DFT results

formula; symmetry; theory; result
LaY₃Ag₂; P4/mmm, No. 123; SevenNet-l3i5 (machine-learned potential); "Hill-averaged shear modulus GH 16.51 GPa; Hill-averaged Young's modulus 44.31 GPa; C11 68.41 GPa; C12 33.98 GPa; C13 38.67 GPa; C33 61.27 GPa"
ordered W₀.₇₅Mo₀.₂₅Se₁.₅Te₀.₅; Pmm2, No. 25; DFT (LDA); calculated electronic band gap 0.8 eV